DFT results

At the r2SCAN level, Rh2In5 (C2/m) shows an incompressibility of 95 GPa.
According to r2SCAN, Rb2BaNpO5 (Immm) has a distance to the convex hull of 2 meV atom⁻¹, an E_coh of 5.19 eV atom⁻¹, a theoretical density of 5.97 g/cm3 and a formation energy E_f calculated with spin–orbit coupling (SOC) of -2.762 eV atom⁻¹.
At the r2SCAN+U level, monoclinic CaMnTiP3O12 (Cc) shows a me* at 2° from the (100) plane normal of 0.78 mₑ, an electron effective mass at 2° from the c axis of 3.1 mₑ and an electron effective mass along b of 5.0 mₑ.
According to r2SCAN+rVV10, TlCrGeTe3 (P21/m) has a ΔEf of -0.3 eV atom⁻¹.